Computed values

Task: estimate the rev-vdW-DF2 result for the band of the Si-O stretch of OH bonded to Si (mixed with the Si-O stretch of O bonded to Hf and Si; one mode per cell) at the reacting site before the step (O)2Hf(NEtMe)2* + H2O → (O)2Hf(NEtMe)(OH)* + HNEtMe (earlier: Hf(NEtMe)4 binds at O-H and loses NEtMe as HNEtMe, then the grafted group loses NEtMe as HNEtMe to another O-H) on amorphous SiO2 with 4.1 OH per nm² (1.5 nm² cell) (remark: one small patch, and a learned potential made the glass).
Answer: ⟨d⟩ of the stretching bonds 1.615 Å